Q: What does rev-vdW-DF2 give for Nb_W in free-standing monolayer 2H-WSe2 under 2% biaxial tensile strain (remark: a carrier spreads over the cell; not checked against measurements)?
A: The E_f (q = 0) relative to bcc Nb and bcc W is -0.91 eV.

Task: estimate the r²SCAN+rVV10 result for Mo on W's site in free-standing monolayer 2H-WS2 (remark: not checked against measurements).
Answer: E_f (q = 0) relative to bcc Mo and bcc W -0.25 eV

Task: estimate the r²SCAN+rVV10 result for vacant Mo site in free-standing monolayer 2H-MoS2 (remark: not checked against measurements).
Answer: ΔHf(q = 0) vs bcc Mo 7.51 eV, neutral-state formation energy at the Mo-rich chemical potential limit 7.51 eV and neutral-state formation energy at the S-rich chemical potential limit 4.73 eV

Task: estimate the rev-vdW-DF2 result for Sc substituting for Mo in free-standing monolayer 2H-MoSe2 (remark: not checked against measurements).
Answer: defect formation energy in the neutral charge state, with chemical potentials set by hcp Sc and bcc Mo 0.05 eV